Calculated properties

- RbAgTe (space group P63/mmc, hexagonal): HSE06 computed least direct gap 1.39 eV